Computed values

formula	symmetry	method	result
tetragonal CuIn3P2S2	P-4m2	r2SCAN meta-GGA	one-dimensional rms displacement of Cu atoms at 298 K 0.138 angstrom; one-dimensional rms displacement of In atoms at 298 K 0.101 angstrom; one-dimensional rms displacement of P atoms at 298 K 0.095 angstrom; one-dimensional rms displacement of S atoms at 298 K 0.096 angstrom
SrY2O4	Fd-3m	r2SCAN meta-GGA	one-dimensional rms displacement of Sr atoms at 298 K 0.081 angstrom; one-dimensional rms displacement of Y atoms at 298 K 0.071 angstrom; one-dimensional rms displacement of O atoms at 298 K 0.083 angstrom
Cu2ZnO4	R3m	r2SCAN meta-GGA	one-dimensional rms displacement of Cu atoms at 298 K 0.068 angstrom; one-dimensional rms displacement of Zn atoms at 298 K 0.075 angstrom; one-dimensional rms displacement of O atoms at 298 K 0.077 angstrom
orthorhombic Ba2CaWN4	Fddd	r2SCAN meta-GGA	one-dimensional rms displacement of Ba atoms at 298 K 0.102 angstrom; one-dimensional rms displacement of Ca atoms at 298 K 0.093 angstrom; one-dimensional rms displacement of W atoms at 298 K 0.071 angstrom; one-dimensional rms displacement of N atoms at 298 K 0.123 angstrom